Simulation summary

ZnPtCa [P6₃/mmc] was studied in r2SCAN, where its avg. Bader charge (Ca) equals 1.43 e, its avg. Bader charge (Pt) equals -1.51 e and its avg. Bader charge (Zn) equals 0.08 e.